Within r²SCAN+U and HSE06, monoclinic Sr2Mn3O8 (No. 12) is found to have an electronic permittivity of 4.83, an ionic permittivity of 8.36, a refractive index of 2.20, a birefringence of 0.450, a reflectance below the gap of 0.140 and an electronic polarisability of 21.8 Å³ per formula unit.
orthorhombic Y3RuO7 (No. 38) was studied in r²SCAN and HSE06, where its electronic permittivity equals 5.04, its ionic permittivity equals 19.9, its refractive index equals 2.24, its birefringence equals 0.052, its reflectance below the gap equals 0.147 and its electronic polarisability equals 19.2 Å³ per formula unit.